Computed values

[TASK on r²SCAN geometries] Ti-substituted In2O3 (Ia-3, 6.25% of the In sublattice, dopant concentration 1.9×10²¹ cm⁻³), dopants: neutral and periodic, site neighbors: 6 O, lattice: undoped r2SCAN, site symmetry: 2, SOC: off (remark: the same calculation in HSE06 missed its lab check; another form is close in energy, and other methods may prefer it; dopant states pin the Fermi level, so the carrier count is an estimate): calculated shift in bandgap energy from the undoped to the doped crystal (host-like band edges) = 0.095 eV
[TASK on r²SCAN geometries] SiGe:Al (F-43m, N_Al = 3.7×10²⁰ cm⁻³, 1.56% of Ge sites), chemically ordered alloy, periodic neutral impurities, r2SCAN lattice of the undoped host, spin-orbit coupling neglected (remark: the same calculation in HSE06 missed its lab check): calculated shift in bandgap energy from the undoped to the doped crystal (host-like band edges) = -0.041 eV